compound  symmetry  method  remark  result
MgPdAs  F-43m, No. 216  GGA-PBEsol  -  shear modulus of elasticity 22 GPa; Young modulus 62 GPa
HfTi4B4C3  P-3m1  r²SCAN  -  lowest principal value of ρe-ph at 300 K from the r2SCAN functional 8.35 micro-ohm cm; resistivity anisotropy ρ_max/ρ_min (r2SCAN) 1.09; phonon-limited resistivity at 77 K from the Ziman formula (r2SCAN) 0.32 micro-ohm cm; phonon-limited temperature coefficient of resistivity α (r2SCAN, 300 K) 0.550 % per K; electron transport lifetime τtr at 300 K (Drude model, r2SCAN) 39.7 fs; unscreened plasma frequency ωp from the r²SCAN functional 3.74 eV
K2LaS2  P-3m1, No. 164  r²SCAN  -  enthalpy of formation -1.73 eV atom⁻¹
Sc2PdAu3  P4mm, No. 99  r2SCAN, for the best-conducting or the mean polarisation  above a zero of ε1 at 1.44 eV that is too damped to count  lowest plasmon excitation energy (polarization-averaged or polarized along the best-conducting direction) 11.28 eV